Calculated properties

crystal & case & functional & remark & log10 of the uptake rate on Ru(0001) over that on TiO2 (150 °C) & log10 of the uptake rate on Ru(0001) over that on TiO2 (250 °C) & log10 of the uptake rate on Ru(0001) over that on TiO2 (350 °C) \\
\hline
bare Ru(0001) versus amorphous TiO2 with 4.1 OH per nm² & initial uptake of dicarbonyl(cyclopentadienyl)(ethyl)ruthenium with no inhibitor, precursor at 10 Pa & transition-state theory on rev-vdW-DF2//r2SCAN+rVV10 (no better than guessing on published processes) & this method missed its lab check on sticking probabilities; first steps on ideal surfaces, not a film's selectivity; one patch of a glass that a learned potential made; this approach missed its lab check on selectivity; uptake on Ru(0001) may be too high & 7.9 & 7.5 & 7.1 \\